Calculated properties

Cu(hfac)(cod) adsorbed on Al/Cu-terminated θ-CuAl2(101), cod: 1,5-cyclooctadiene, hfac: hexafluoroacetylacetonate / rev-vdW-DF2 / minimum bond length from adsorbed-species copper to surface aluminum: 2.46 Å / minimum Cu(ads)-Cu(surf) bond distance: 2.58 Å / minimum bond length from adsorbed-species oxygen to surface aluminum: 1.77 Å / minimum bond length from adsorbed-species carbon to surface copper: 2.13 Å / minimum bond length from adsorbed-species fluorine to surface aluminum: 2.29 Å / longest intra-adsorbate Cu-C bond length: 2.30 Å